First-principles data

CaAl2Si2, (11-20) surface slab, about 8 Å thick, with Y for the outermost Ca | GGA-PBE | average distance from each atom to its closest neighbor 2.595 Å | out-of-plane distance between the outermost atoms 6.623 Å | d_NN between a substituted site and the rest of the film 2.826 Å
Ag2CO3 (space group P21/m), (001) surface, 14.8 Å film | r²SCAN | average distance from each atom to its closest neighbor 1.578 Å | slab thickness d between the centres of the outermost atoms 13.79 Å | shortest interatomic distance d_min 1.277 Å